ScMgTi (P4/nmm) was studied in r2SCAN meta-GGA, where its maximum spin moment within an atomic sphere equals 0.92 μB. MgAlCrS4 (Imma) was studied in r2SCAN meta-GGA, where its maximum spin moment within an atomic sphere equals 2.78 μB and its energy of the lowest competing magnetic order relative to the lowest altermagnetic order equals -30 meV per magnetic atom. Within r2SCAN+U, Rb3Cu2FeCl9 (C2/m) is found to have a maximum spin moment within an atomic sphere of 3.99 μB. Within r2SCAN meta-GGA, YFe4Ge6 (I-42m) is found to have a maximum spin moment within an atomic sphere of 1.32 μB and an energy of the lowest competing magnetic order relative to the lowest altermagnetic order of -6.5 meV per magnetic atom. Zn4Mn5Te3O18 (C2/c) was studied in r2SCAN+U, where its maximum spin moment within an atomic sphere equals 4.11 μB and its energy of the lowest competing magnetic order relative to the lowest altermagnetic order equals -1.6 meV per magnetic atom. Within r2SCAN meta-GGA, KNa2CuF8 (P-1) is found to have a maximum spin moment within an atomic sphere of 0.56 μB. Within r2SCAN meta-GGA, SnV3S6 (P63/mcm) is found to have a maximum spin moment within an atomic sphere of 1.09 μB and an energy of the lowest competing magnetic order relative to the lowest altermagnetic order of -11 meV per magnetic atom. HfMnIrAl (I-4m2) was studied in r2SCAN meta-GGA, where its maximum spin moment within an atomic sphere equals 3.75 μB. Within r2SCAN+U, Cs2Np2O7 (Pbam) is found to have a maximum spin moment within an atomic sphere of 0.93 μB and an energy of the lowest competing magnetic order relative to the lowest altermagnetic order of -15 meV per magnetic atom. Within r2SCAN+U, Ba4Mn3TiO12 (R-3m) is found to have a maximum spin moment within an atomic sphere of 2.59 μB. LiCoAlF6 (P4_2nm) was studied in r2SCAN+U, where its maximum spin moment within an atomic sphere equals 2.65 μB and its energy of the lowest competing magnetic order relative to the lowest altermagnetic order equals -0.5 meV per magnetic atom. RbGd2AgS4 (Cmcm) was studied in r2SCAN+rVV10, where its maximum spin moment within an atomic sphere equals 6.96 μB and its energy of the lowest competing magnetic order relative to the lowest altermagnetic order equals -3.2 meV per magnetic atom. Cr2MnAuN (Pmm2) was studied in r2SCAN meta-GGA, where its maximum spin moment within an atomic sphere equals 3.36 μB. SrNi2Rh3 (P6/mmm) was studied in r2SCAN meta-GGA, where its maximum spin moment within an atomic sphere equals 0.27 μB. Within r2SCAN meta-GGA, NaAg2PdCl8 (P2/m) is found to have a maximum spin moment within an atomic sphere of 0.18 μB. Na3Fe(AsO4)(BO3) (P21/m) was studied in r2SCAN+U, where its maximum spin moment within an atomic sphere equals 3.98 μB.